G₀W₀@r2SCAN run on Pb2La2O7 (Fd-3m), start: r²SCAN finished: smallest vertical quasi-particle gap at the G₀W₀ level with an r²SCAN reference = 2.31 eV, difference between the direct and fundamental band gaps (G0W0 from r2SCAN) = 0.00 eV
DFT-HSE06 run on Li6SbAs (P-6m2) finished: atomic volume = 18 A^3/atom
DFT-r2SCAN run on ScFeGa5 (P4/mmm) finished: net magnetic moment μ = 0.0 μB/atom
DFT-PBE run on WC-type NbN (P-6m2) finished: net magnetic moment μ = 0.0 μB/atom
r2SCAN+rVV10 run on BePdF6 (P-1) finished: ΔHf = -2.2 eV/atom
r2SCAN+U, with Eu²⁺ and U = 5 eV run on europium(II) metasilicate (Pm-3m) finished: position of the lowest unoccupied 4f level (r2SCAN+U) = 12.9 eV, highest filled 4f level in r2SCAN+U = 2.8 eV
DFT-r2SCAN run on Mg3Rh (Cmcm) finished: net magnetic moment μ = 0.0 μB/atom
r2SCAN+U run on Co3NbO6 (R3) finished: maximum atomic magnetic moment μ_max = 2.56 μB, magnetisation μ0M = 0.00 T, ferromagnetic stabilization energy relative to the lowest competing magnetic order = -9 meV per magnetic atom
DFT-PBE run on antiperovskite Co3CuN finished: atomic volume = 10 A^3/atom
DFT-PBE run on SmSI (Pmmn) (remark: 4f moments left out) finished: net magnetic moment μ = 0.0 μB/atom
r2SCAN+rVV10 run on RbCu3Br4 (P2) finished: net magnetic moment μ = 0.0 μB/atom
r2SCAN+U run on Sr4Mn4O11 (Amm2) finished: volumetric mass density = 5.18 g/cm^3, energy relative to the most stable decomposition products = 21 meV per atom
DFT-HSE06 run on Bi2Hg3Te6 (P31m) finished: calculated direct gap Eg^dir = 1.38 eV
r2SCAN+rVV10 run on Cs3Tl2Cl5 (I4/m) finished: volumetric mass density = 5.22 g/cm^3, energy relative to the most stable decomposition products = 23 meV per atom, energy of cohesion = 3.23 eV/atom
DFT-HSE06 run on wurtsalt ZnZrN2 (P3m1) finished: calculated direct gap Eg^dir = 3.96 eV, volumetric mass density = 6.26 g/cm^3, energy relative to the most stable decomposition products = -38 meV per atom
DFT-r2SCAN run on PuMgNi4 (F-43m) finished: net magnetic moment μ = 0.7 μB/atom
DFT-r2SCAN run on Cs2CoH7 (P-42m) finished: net magnetic moment μ = 0.0 μB/atom
r2SCAN+rVV10 run on Cs2ZnCl2F2 (Cmcm) finished: ΔHf = -2.4 eV/atom
DFT-PBE run on MnCr3N4 (P-6m2), spin-restricted finished: shear modulus = 205 GPa, modulus of elasticity = 516 GPa
DFT-r2SCAN run on Ba3CuPdO5 (Cmmm) finished: volumetric mass density = 6.17 g/cm^3, energy of cohesion = 4.83 eV/atom
r2SCAN+rVV10 run on AgHgAsTe3 (Cc) finished: B0 = 28 GPa
DFT-PBE run on Zr5B4Cl (P-3m1) finished: atomic volume = 16 A^3/atom
r2SCAN+U+rVV10 run on Zn3MnO4 (P3m1) finished: volumetric mass density = 5.43 g/cm^3, energy relative to the most stable decomposition products = 14 meV per atom
r2SCAN+U run on MnFeF6 (C2/c) finished: atomic volume = 17 A^3/atom